First-principles data

Compound	System	Method	Remark	Shortest In–O bond [Å]	Longest In–O bond [Å]	In–Cl bond length to the adsorbate [Å]
(111)-oriented bixbyite In2O3 with a bare surface	surface In atom (bonded to 4 O, and to Cl of the adsorbate; 0.9 Å below the adsorbate-free surface's top heavy atom) beside reacted TaCl5 (split into Cl4Ta (on In and O) and Cl (on In)), coverage 0.56 per nm²	r2SCAN+rVV10	other products may be lower	2.06	2.16	2.52